Calculations on a two-dimensional crystal of PtS$_2$ (#164) (2 layers thick) with PBE+D3(BJ) yield a mean nearest-neighbour distance of 2.388 Å, a vertical height h between the lowest and highest atoms of 7.259 Å and a mean layer spacing of 4.798 Å.

Calculations on In$_2$GaAlSbAs$_3$ (#25) with PET-OMat-S (machine-learned potential) yield a formation energy from the elements of -0.25 eV atom⁻¹.

With WC, we obtain for ordered Al$_{0.5}$Ga$_{0.5}$F$_3$ (#148) (remark: doubtful: it includes the strain energy of another functional's geometry) a ΔE$_{mix}$ vs. R$\bar{3}$c GaF$_3$ and R$\bar{3}$c AlF$_3$ of 5.413 meV per atom.

With SevenNet-0 (machine-learned potential), we obtain for a neutral Pb vacancy defect in galena (PbS) (S-rich environment, 32 atoms per supercell) a formation enthalpy of 0.45 eV.